Calculated properties

the Cu_Pt defect 1.0 Å beneath the Si-terminated (011) surface of PtSi (cell edges b₀ < a₀ < c₀) was studied in rev-vdW-DF2, where its height h of Cu above the top atoms of the bare surface equals -0.90 Å, its Δr(Cu) relative to the lattice site equals 0.13 Å, its r(Cu–nearest Si) equals 2.41 Å, its r(Cu–nearest Pt) equals 2.73 Å, its Bader net atomic charge Q(Cu) equals 0.00 e and its largest shift in a host atom's position equals 0.12 Å.
Within rev-vdW-DF2, Cu in place of one Al atom 4.4 Å below the Al/Ir-terminated IrAl(110) surface is found to have a height h of Cu above the top atoms of the bare surface of -4.43 Å, a Δr(Cu) relative to the lattice site of 0.04 Å, a r(Cu–nearest Ir) of 2.59 Å, a r(Cu–nearest Al) of 2.96 Å, a Bader net atomic charge Q(Cu) of 0.23 e and a largest shift in a host atom's position of 0.06 Å.